Simulation summary

DFT-PBEsol predicts that S substituting for Ni at the Σ5 (210)[001] symmetric tilt grain boundary in fluorite NiSi2 (one solute atom per 1.30 nm²) (remark: not checked against measurements; the cut leaves faces that lie above the crystal's plain ones) has a solute-induced change in the work of separation per solute atom in the Rice-Wang model, lowest-energy site on either fracture surface (negative = embrittling) of -2.28 eV. DFT (r2SCAN) gives H at the coincidence interface of Al(111) with Al2-terminated α-Al2O3(0001) (one solute atom per 0.83 nm², matched at 3:1 surface cells, rotated by 30°, Al2O3 strained by 2.8% and 2.8%) (remark: this method missed its lab check; an idealized interface, with no sites tried inside the Al2O3; the interface's composition is only metastable; the fracture surfaces are metastable; may not be fully relaxed; the host has moments that may be an artifact; the conductor would break within itself first) a Δ(2γ_int) per solute atom in the Rice-Wang model, solute on the Al₂O₃ fracture surface (negative = embrittling) of -1.15 eV and an areal change in work of separation caused by the solute (negative if embrittling), solute on the Al₂O₃ fracture surface of -0.22 J/m². DFT-PBEsol gives the Co_Ni substitutional defect at the (110) twin boundary in MnP-type NiSi (one solute atom per 0.68 nm²) (remark: not checked against measurements; the fracture surfaces are metastable) a solute-induced change in the work of separation per solute atom in the Rice-Wang model, lowest-energy site on either fracture surface (negative = embrittling) of 0.09 eV. DFT (r2SCAN) predicts that interstitial F at the Al₃Sc(111)/O-terminated α-quartz SiO₂(0001) interface (one solute atom per 0.87 nm², matched at 3:4 surface cells, rotated by 30°, SiO2 strained by 1.7% and 1.7%) (remark: this method missed its lab check; an idealized interface, with no sites tried inside the SiO2; the partner has distorted; a lower structure may exist; the conductor would break within itself first; the fracture surfaces are metastable; the bare oxygen-rich face may have a lower form) has a Δ(2γ_int) per solute atom in the Rice-Wang model, solute on the Al₃Sc fracture surface (negative = embrittling) of 0.38 eV and an areal change in work of separation caused by the solute (negative if embrittling), solute on the Al₃Sc fracture surface of 0.07 J/m². DFT (r2SCAN) predicts that Ag at the coincidence-site interface joining Cu(001) to TiN(001) (one solute atom per 0.83 nm², matched at 13:9 surface cells, rotated by 33.7°, TiN strained by 1.5% and 1.5%) (remark: this method missed its lab check; an idealized interface, with no sites tried inside the TiN) has a Δ(2γ_int) per solute atom in the Rice-Wang model, solute on the TiN fracture surface (negative = embrittling) of 1.66 eV and an areal change in work of separation caused by the solute (negative if embrittling), solute on the TiN fracture surface of 0.32 J/m². DFT (r2SCAN) gives Si at the coincidence interface of Cu(111) with C-terminated 3C-SiC(-1-1-1) (one solute atom per 0.72 nm², matched at 13:9 surface cells, rotated by 13.9°, SiC strained by -1.4% and -1.4%) (remark: this method missed its lab check; an idealized interface, with no sites tried inside the SiC) a change in ideal work of separation per segregant atom, Rice-Wang thermodynamic model, segregant on the Cu fracture surface (negative if embrittling) of 0.13 eV and a change in work of separation per unit area (solute on the Cu fracture surface) of 0.03 J/m². RPBE gives the Al₃Sc(111)/N-terminated TiN(111) coincidence interface with an interstitial H atom (one solute atom per 0.87 nm², matched at 1:4 surface cells, rotated by 0°, TiN strained by -3.4% and -3.4%) (remark: the same calculation in r2SCAN missed its lab check; an idealized interface, with no sites tried inside the TiN; the conductor would break within itself first) a Δ(2γ_int) per solute atom in the Rice-Wang model, solute on the TiN fracture surface (negative = embrittling) of -1.34 eV. DFT (r2SCAN) gives Zn in the symmetric tilt Σ3(112)/[11̄0] GB of fcc Cu (one solute atom per 0.63 nm²) (remark: only its sign was checked against measurements) a solute-induced change in the work of separation per solute atom in the Rice-Wang model, solute staying where cleavage leaves it (negative = embrittling) of -0.18 eV and a change in work of separation per area, solute retained at the site exposed by cleavage of -0.05 J/m². DFT (r2SCAN) gives interstitial carbon at the (211) twin boundary in C11b WSi₂ (one solute atom per 0.85 nm²) (remark: not checked against measurements) a solute-induced change in the work of separation per solute atom in the Rice-Wang model, lowest-energy site on either fracture surface (negative = embrittling) of -1.17 eV, a ΔW_sep per unit area with the solute on its preferred fracture surface, at the most stable site of -0.22 J/m² and a fracture-surface segregation energy, lowest over the sites of both surfaces, relative to interstitial solute in bulk WSi₂ (negative = attractive) of -4.06 eV. DFT (r2SCAN) gives interstitial N at the metastable form of the coincidence interface of Al-terminated θ-CuAl2(001) with Ta-terminated WC-type TaN(0001) (one solute atom per 1.08 nm², matched at 3:15 surface cells, rotated by 15°, TaN strained by 0.1% and -3.7%) (remark: this method missed its lab check; an idealized interface, with no sites tried inside the TaN; the clean interface may be only metastable; the host has moments that may be an artifact; the conductor would break within itself first; the fracture surfaces are metastable) a Δ(2γ_int) per solute atom in the Rice-Wang model, solute on the CuAl₂ fracture surface (negative = embrittling) of 0.27 eV and an areal change in work of separation caused by the solute (negative if embrittling), solute on the CuAl₂ fracture surface of 0.04 J/m². RPBE predicts that interstitial N at the Σ5 (310)[001] symmetric tilt grain boundary in CsCl-type IrAl (one solute atom per 0.85 nm²) (remark: not checked against measurements) has a solute-induced change in the work of separation per solute atom in the Rice-Wang model, solute staying where cleavage leaves it (negative = embrittling) of 0.08 eV. DFT-PBEsol predicts that interstitial H at the Σ5 (210)[001] symmetric tilt grain boundary in CsCl-type NiAl (one solute atom per 0.73 nm²) (remark: not checked against measurements) has a solute-induced change in the work of separation per solute atom in the Rice-Wang model, lowest-energy site on either fracture surface (negative = embrittling) of -0.67 eV. RPBE predicts that N at the Σ9 (114)[1-10] symmetric tilt grain boundary in bcc Mo (one solute atom per 0.84 nm²) (remark: only its sign in r2SCAN was checked against measurements) has a solute-induced change in the work of separation per solute atom in the Rice-Wang model, solute staying where cleavage leaves it (negative = embrittling) of -0.14 eV. DFT-PBEsol gives interstitial N at the coincidence interface of Al-terminated θ-CuAl2(001) with O-terminated α-quartz SiO2(0001) (one solute atom per 1.08 nm², matched at 3:5 surface cells, rotated by 15°, SiO2 strained by 3.5% and -0.4%) (remark: the same calculation in r2SCAN missed its lab check; an idealized interface, with no sites tried inside the SiO2; the partner has distorted; the conductor would break within itself first; the fracture surfaces are metastable; the bare oxygen-rich face may have a lower form) a Δ(2γ_int) per solute atom in the Rice-Wang model, solute on the CuAl₂ fracture surface (negative = embrittling) of 0.35 eV. RPBE predicts that phosphorus on Al sites in the NiAl(110) / Ta-terminated WC-type TaN(0001) coincidence interface (one solute atom per 1.51 nm², matched at 13:20 surface cells, rotated by 16.1°, TaN strained by 1.5% and -0.6%) (remark: the same calculation in r2SCAN missed its lab check; an idealized interface, with no sites tried inside the TaN; the conductor would break within itself first) has a Δ(2γ_int) per solute atom in the Rice-Wang model, solute on the TaN fracture surface (negative = embrittling) of -0.01 eV. DFT (r2SCAN) gives Mo at the Ru(0001)/Ti(0001) coincidence interface (one solute atom per 1.01 nm², matched at 16:13 surface cells, rotated by 13.9°, Ti strained by 2.2% and 2.2%) (remark: this method missed its lab check; an idealized interface, with no sites tried inside the Ti; the conductor would break within itself first) a change in ideal work of separation per segregant atom, Rice-Wang thermodynamic model, segregant on the Ru fracture surface (negative if embrittling) of -0.33 eV and a change in work of separation per unit area (solute on the Ru fracture surface) of -0.05 J/m².